DFT results

We ran B3LYP-D4/C-PCM with 12 explicit outer waters on aqueous [WO2Cl2(H2O)2] (octahedral, singlet) and found that its mean bond length from W to Cl is 2.394 Å, its mean bond length from W to oxo is 1.727 Å, its mean bond length from W to water is 2.248 Å, its number of hydrogen bonds donated to the outer waters is 4 and its number of hydrogen bonds accepted from the outer waters is 4.
We ran CCSD(T)//ωB97X-D3(BJ) on the gas-phase dissociative ionization e⁻ + BCl2Br → BCl2 + Br⁺ + 2 e⁻ (remark: not checked against measurements) and found that its thermochemical threshold energy at 0 K is 15.91 eV.
We ran r2SCAN on an O atom (bonded to 2 In and 1 Ga; 3.59 Å from the defect) at an O vacancy (charge 0; the missing O was bonded to 2 In and 2 Ga; nearest metals In at 2.0 Å, In at 2.0 Å, Ga at 2.1 Å, Ga at 2.5 Å and Ga at 3.1 Å) in In-Ga-O in the amorphous phase (In:Ga at. ratio 1:5) (remark: such values missed their lab check; a learned potential made the glass) and found that its quadrupole coupling C_Q of ¹⁷O is 5.70 MHz and its field-gradient asymmetry η is 0.64.
We ran r2SCAN+rVV10 on the reaction H2 → H* + H* (dissociative adsorption) on clean α-Al2O3(0001) surface (1.37 nm² supercell) (remark: this method missed its lab check on barriers) and found that its activation barrier (from the adsorbed state) is 0.72 eV, its transition-state energy (relative to the separated reactants) is 0.49 eV and its reverse barrier is 0.98 eV.
When Re_Ir at the (111) intrinsic stacking fault in Ir (space group Fm-3m) is calculated with r2SCAN (remark: this method missed its lab check), the change in the fault energy per 1% of sites (estimated for a dilute random solution) is -16.4 mJ/m².
We ran r2SCAN+rVV10 on one H2 molecule in hydrogenated amorphous silicon nitride (a-SiN:H, 20 at.% H, Si44N62H26 supercell) (one supercell's bottleneck, ring window of 6 Si + 6 N atoms, centered 1.72 Å from the nearest atom of the guest-free host, minimum contact distance d(H–H) = 1.76 Å) (remark: the glass is a bond-switching model) and found that its length of the hop over the barrier is 5.3 Å, its largest net move of an atom of the glass in the hop over the barrier is 0.1 Å, its barrier of that single hop from its shallower side (at coarser settings) is 1.38 eV and its barrier of that single hop from its deeper side (at coarser settings) is 1.52 eV.
When Ru2Si (space group Pnma) is calculated with RPBE (remark: not checked against measurements), the product ρλ of resistivity and mean free path (constant mean free path, along a) is 15.7 ×10⁻¹⁶ Ω m², the product ρλ of resistivity and mean free path (constant mean free path, along b) is 9.44 ×10⁻¹⁶ Ω m², the product ρλ of resistivity and mean free path (constant mean free path, along c) is 14.6 ×10⁻¹⁶ Ω m² and the product ρλ of resistivity and mean free path (constant mean free path, averaged over directions) is 12.6 ×10⁻¹⁶ Ω m².
We ran r2SCAN+rVV10 on the reaction C2H3O2* + H* → AcOH at a full inhibitor layer of acetic acid (bound by AcOH + NH2* → C2H3O2* + NH3; 4.3 per nm²) on a-Si3N4 surface bearing 4.3 NH2 groups and 4.3 NH groups per nm² (surface cell area 1.16 nm²) (remark: one patch of a glass that a learned potential made; the saddle may be that of another motion; the slab has a lower form) and found that its Bader charge of the reacting Si atom at the transition state is 3.22 e, its Bader charge of the reacting N atom at the transition state is -2.32 e, its Bader charge of the reacting H atom at the transition state is 0.67 e and its Bader charge of the reacting O atom at the transition state is -1.19 e.